Crystal, Space group, System, Functional, Remark, Result
MgHf2O5, "Cmcm, no. 63", "nitrogen atom occupying an oxygen lattice site, site 8f at 0 0.31 0.07", HSE06 hybrid DFT, -, transition level above valence band (+3/+2) 0.66 eV; transition level below conduction band (+3/+2) 5.79 eV; transition level above valence band (+2/0) 1.43 eV; transition level below conduction band (+2/0) 5.03 eV; transition level above valence band (0/-1) 2.11 eV; transition level below conduction band (0/-1) 4.34 eV
m-hafnia, -, sulfur–tantalum defect pair (S(O)–Ta(Hf)), PBE0, S_O–Ta_Hf(+5) may not be converged; the host may rearrange around S_O–Ta_Hf(+5); a level of S_O–Ta_Hf may be missing, transition level above valence band (+5/+3) 1.68 eV
cubic calcium fluoride, -, lanthanum–yttrium defect pair (La(Ca)–Y(Ca)), PBE0, the host may rearrange around La_Ca–Y_Ca(-1); the host may rearrange around La_Ca–Y_Ca(-2); at or just beyond a band edge in HSE06, transition level above valence band (-1/-2) 9.93 eV; transition level below conduction band (-1/-2) 0.28 eV
Pb2O3 (lead sesquioxide), "P21/c, no. 14", "carbon atom occupying an oxygen lattice site, site 4e at 0.06 0.07 0.36", r2SCAN with HSE06 band edges, further charges may be stable, transition level above valence band (0/-1) 1.18 eV; transition level below conduction band (0/-1) 0.82 eV; transition level above valence band (-1/-2) 1.27 eV; transition level below conduction band (-1/-2) 0.73 eV
BaB2Se4, Cccm, Ba vacancy, r2SCAN+rVV10 with HSE06 band edges, -, transition level above valence band (-1/-2) 0.86 eV; transition level below conduction band (-1/-2) 1.68 eV
Al2AsP, P-4m2, As on Al's site, HSE06 hybrid DFT, -, transition level above valence band (+2/+1) 0.76 eV; transition level below conduction band (+2/+1) 1.16 eV; transition level above valence band (+1/0) 1.21 eV; transition level below conduction band (+1/0) 0.71 eV
ordered chalcopyrite zinc tin phosphide, -, phosphorus vacancy, r2SCAN with HSE06 band edges, -, transition level above valence band (+1/0) 0.50 eV; transition level below conduction band (+1/0) 1.17 eV; transition level above valence band (0/-1) 0.93 eV; transition level below conduction band (0/-1) 0.74 eV
Ba3P6O6N8, "P-3, no. 147", hydrogen interstitial defect, DD-RSH-CAM, -, transition level above valence band (+1/-1) 3.70 eV; transition level below conduction band (+1/-1) 3.74 eV